Formula  Space group  System  Functional  Remark  E_f [eV atom⁻¹]  expt.
Mo4AlSi3Ge4  Imm2, No. 44  -  PET-MAD-S 1.6 (machine-learned potential)  -  -0.26  -
Nb2CuAl3  P63/mmc, No. 194  -  HSE06  doubtful: it includes the strain energy of another functional's geometry  -0.49  -
PdPt3Ge2  Pmc21  -  HSE06  -  -0.61  -
TaRh2  Pnma, No. 62  -  r²SCAN-L  doubtful: it includes the strain energy of another functional's geometry  -0.55  -
Ir3Rh3Pt2Al8  Fmm2  -  PBEsol  -  -0.98  -
Ge3Si6C  R3m, No. 160  -  LDA  doubtful: it includes the strain energy of another functional's geometry  0.24  -
In2AlAs3  C2  -  LDA  doubtful: it includes the strain energy of another functional's geometry  -0.29  -
Sc2RuPd  P4/mmm, No. 123  -  r²SCAN+SOC  -  -0.87  -
YPtAg  Cmcm  -  rev-vdW-DF2  doubtful: it includes the strain energy of another functional's geometry  -0.84  -
ordered Zr0.5Ti0.5SSe  P2/m, No. 10  nanosheet, 1 layer  r²SCAN+rVV10  doubtful: it includes the strain energy of another functional's geometry  -1.47  -
MnFe2CoPt2  P4mm, No. 99  -  MACE-MPA-0 (machine-learned potential)  -  -0.08  -
In3P2As  Pm  -  HSE06  -  -0.34  -
Mn3Al2B2  Cmmm, No. 65  -  PET-OMat-S (machine-learned potential)  -  -0.44  -
Sc2Fe2CSn2  C2/m, No. 12  -  PET-OMat-S (machine-learned potential)  -  -0.36  -
Rb2PdP2  Cmcm, No. 63  -  PBEsol  -  -0.52  -
rutile vanadium dioxide  P42/mnm, No. 136  -  PBEsol  -  -2.44  formation enthalpy = -713 kJ/mol (tetragonal)
CaNiSi2  Cmcm, No. 63  -  mBEEF  doubtful: it includes the strain energy of another functional's geometry  -0.53  -
lithium oxide (Li2O)  Fm-3m, No. 225  -  r²SCAN+D3(BJ)-ATM  -  -2.04  formation enthalpy = -142.4 kcal/mol (fluorite type, 298 K)
LaScP2  R-3m, No. 166  -  PET-MAD-S 1.6 (machine-learned potential)  -  -1.69  -
SrMnNiGe2  I-4m2  -  HSE06  doubtful: it includes the strain energy of another functional's geometry  -0.37  -
Hf2ZrCoCu2Al3  Amm2, No. 38  -  PBEsol  -  -0.49  -
Mg2Cd4SeS4Te  Cm, No. 8  -  PET-OMAD-S (machine-learned potential)  -  -0.78  -
vacancy-ordered double perovskite rubidium hexachlorozirconate  -  -  PBEsol  -  -2.02  -
Pd6InSb  P-6m2, No. 187  -  HSE06  -  -0.61  -